Calculated properties

Within ωB97M-V//ωB97X-D3(BJ), gaseous Ir(NH2)2 (name: diamidoiridium) is found to have a spin degeneracy of the electronic ground state of 2.